The (0 1 0) surface of BaRh$_{2}$In$_{5}$ [Immm] (film 11.7 angstroms in thickness) was studied in DFT (r2SCAN), where its mean nearest-neighbor separation equals 2.744 Å, its z$_{max}$ − z$_{min}$ of the slab's atomic positions equals 10.65 Å and its minimum distance between any two atoms equals 2.565 Å.
A Mn atom occupying a W lattice site in 2H-WTe$_{2}$ [P6$_{3}$/mmc] (1/8 substitution) was studied in rVV10, where its calculated HOMO-LUMO energy gap ΔE$_{HL}$ equals 0.000 eV.
An Ag atom occupying a Hg lattice site in HgGeF$_{6}$ [R$\bar{3}$] (1/4 substitution) was studied in DFT (r2SCAN), where its ΔE$_{sub}$ equals 1.36 eV.
Within DFT (r2SCAN), Fe$_{2}$Co$_{3}$Sb$_{4}$ [Cm] is found to have a mean density of states in a window of roughly ±0.4 eV centred on E$_{F}$ of 0.605 states/eV per atom, a degree of spin polarisation around E$_{F}$ of -22.20 % and a maximum spin magnetic moment on a single atom of 2.935 μ_B.
Cs$_{2}$TaBr$_{3}$ClI$_{2}$ [Fmm2] was studied in DFT (PBEsol), where its aggregate shear-wave velocity V$_{S}$ equals 1.122 km s⁻¹ and its elastic-constant Debye temperature T$_{D}$ equals 112.7 K.
Fe4Pt3Ni [C2/m] was studied in SevenNet-0 (machine-learned potential), where its ΔH$_{f}$ equals -0.14 eV/atom.
Within hybrid DFT (HSE06), the (1 1 0) surface of RhPt [P4/nmm] (film 7.7 angstroms in thickness) is found to have a mean density of states in a window of roughly ±0.2 eV centred on E$_{F}$ of 0.839 states/eV per atom.
Within PBEsol+DMFT, Fe$_{2}$S$_{3}$ [R$\bar{3}$c] is found to have a largest lasting magnetic moment of any d shell in the paramagnetic regime of 0.181 μ_B, a largest equal-time local magnetic moment of any d shell of 1.614 μ_B and a quasiparticle mass renormalisation of 1.335.
The (010) surface of La2PdGe2 [C2/m] (6.6 Å film) was studied in rev-vdW-DF2 (remark: doubtful: it includes the strain energy of another functional's geometry), where its E$_{surf}$ equals 1.33 J m-2.
Within DFT (PBEsol), a Tl atom occupying a Cd lattice site in Cu$_{2}$CdSiS$_{4}$ [I$\bar{4}$2m] (1/5 substitution) is found to have a net spin magnetic moment per cell of 0.926 μ_B and a maximum spin magnetic moment on a single atom of 0.142 μ_B.
Within rev-vdW-DF2, a S atom occupying a Se lattice site (site 1 of 4) in Pt$_{5}$Se$_{8}$Te$_{2}$ [P$\bar{1}$] (1/16 substitution) (remark: doubtful: it includes the strain energy of another functional's geometry) is found to have a ΔE$_{sub}$ of -0.18 eV.
A neutral vacant Co site in a sheet of CoTeMoO$_{6}$ (cell size N$_{atoms}$ = 36) was studied in DFT (r2SCAN) (remark: not the ground state; doubtful), where its E$_{vac}$ − E$_{VBM}$ equals 7.41 eV.
Within DFT (r2SCAN), Y$_{2}$RhSi$_{2}$ [C2/m] is found to have a minimum distance between any two atoms of 2.434 Å.
Sc$_{2}$CoSi$_{2}$ [C2/m] was studied in MS-B86bl (remark: doubtful: it includes the strain energy of another functional's geometry), where its ΔH$_{f}$ equals -0.79 eV/atom.
The (10$\bar{1}$1) surface of ScVO$_{3}$ [R$\bar{3}$] (film 8.5 angstroms in thickness) was studied in DFT-LDA, where its total magnetic moment per atom equals 0.40 Bohr magnetons per atom.
Within PBEsol+DMFT, the (0 0 1) surface of Co$_{2}$PtNi$_{8}$ [C2/m] (film 10.7 angstroms in thickness) is found to have a calculated energy gap of 0.00 eV.